We ran transition-state theory on optB88-vdW//r²SCAN+rVV10 (no better than guessing on published processes) on the initial uptake of BCl3 with no inhibitor on bare Si(100), with buckled dimers (p(2×2)) versus dried amorphous SiO2, with strained, exposed Si and 1.4 free OH per nm² (partial pressure of the precursor: 10 Pa) (remark: r2SCAN+rVV10 missed its lab check on sticking probabilities; first steps on ideal surfaces, not a film's selectivity; one patch of a glass that a learned potential made; the limits are for a further step that takes 1 s or no time; the slab has a lower form; this approach missed its lab check on selectivity; uptake on bare Si may be too high) and found that its lower limit of log10 of the uptake rate on bare Si over that on dried SiO2 (400 °C) is 1.4, its lower limit of log10 of the uptake rate on bare Si over that on dried SiO2 (500 °C) is 0.0, its lower limit of log10 of the uptake rate on bare Si over that on dried SiO2 (600 °C) is -1.4, its upper limit of log10 of the uptake rate on bare Si over that on dried SiO2 (400 °C) is 3.6, its upper limit of log10 of the uptake rate on bare Si over that on dried SiO2 (500 °C) is 5.4 and its upper limit of log10 of the uptake rate on bare Si over that on dried SiO2 (600 °C) is 6.6.